HSE06 on r2SCAN geometries predicts that an In atom (bonded to 5 O at 2.10 to 2.24 Å) in amorphous InGaZnO4 of low density (5.53 g/cm³) (defect-free, quenched sample 5) (remark: such values missed their lab check, which had only other elements; a learned potential made the glass) has a QCC C_Q for In-115 of -153 MHz.